crystal	space group	method	result
CaV2O6	C2/m	r2SCAN	mean on-site force constant Φii of Ca 121 N/m; mean on-site force constant Φii of V 687 N/m; mean on-site force constant Φii of O 258 N/m
tetragonal ZrSnO₄	I4̄m2	r2SCAN	mean on-site force constant Φii of Zr 399 N/m; mean on-site force constant Φii of Sn 418 N/m; mean on-site force constant Φii of O 222 N/m
WO3	P21/c	r2SCAN	mean on-site force constant Φii of W 741 N/m; mean on-site force constant Φii of O 281 N/m
hexagonal Hf₅ZnSb₃	P6₃/mcm	r2SCAN	mean on-site force constant Φii of Hf 159 N/m; mean on-site force constant Φii of Zn 135 N/m; mean on-site force constant Φii of Sb 160 N/m
monoclinic BaP₃	P2₁/c	r2SCAN+rVV10	mean on-site force constant Φii of Ba 59 N/m; mean on-site force constant Φii of P 165 N/m
triclinic Na₆Be₈O₁₁	P1̄	r2SCAN	mean on-site force constant Φii of Na 54 N/m; mean on-site force constant Φii of Be 304 N/m; mean on-site force constant Φii of O 268 N/m
CuAu-type copper indium ditelluride	-	r2SCAN+rVV10	mean on-site force constant Φii of Cu 64 N/m; mean on-site force constant Φii of In 114 N/m; mean on-site force constant Φii of Te 122 N/m
rutile-type zinc(II) fluoride	-	r2SCAN	mean on-site force constant Φii of Zn 175 N/m; mean on-site force constant Φii of F 111 N/m
rhombohedral Zn₃GaB₆PO₁₂	R3m	r2SCAN	mean on-site force constant Φii of Zn 181 N/m; mean on-site force constant Φii of Ga 280 N/m; mean on-site force constant Φii of B 482 N/m; mean on-site force constant Φii of P 256 N/m; mean on-site force constant Φii of O 398 N/m
monoclinic Ag₃GeF₇	Cm	r2SCAN	mean on-site force constant Φii of Ag 69 N/m; mean on-site force constant Φii of Ge 568 N/m; mean on-site force constant Φii of F 133 N/m
cubic RhAsSe	P2₁3	r2SCAN	mean on-site force constant Φii of Rh 256 N/m; mean on-site force constant Φii of As 214 N/m; mean on-site force constant Φii of Se 198 N/m
cubic La₃Sb₅O₁₂	I4̄3m	r2SCAN	mean on-site force constant Φii of La 199 N/m; mean on-site force constant Φii of Sb 305 N/m; mean on-site force constant Φii of O 163 N/m
tetragonal UGeO₄	I4₁/a	r2SCAN+U	mean on-site force constant Φii of U 287 N/m; mean on-site force constant Φii of Ge 513 N/m; mean on-site force constant Φii of O 221 N/m
orthorhombic Ca₃Al₂Si₂	Immm	r2SCAN	mean on-site force constant Φii of Ca 61 N/m; mean on-site force constant Φii of Al 125 N/m; mean on-site force constant Φii of Si 104 N/m
monoclinic Si₂TeSe₃	Cm	r2SCAN+rVV10	mean on-site force constant Φii of Si 237 N/m; mean on-site force constant Φii of Te 124 N/m; mean on-site force constant Φii of Se 141 N/m
Zr5Sb3As	P63/mcm	r2SCAN	mean on-site force constant Φii of Zr 134 N/m; mean on-site force constant Φii of Sb 143 N/m; mean on-site force constant Φii of As 164 N/m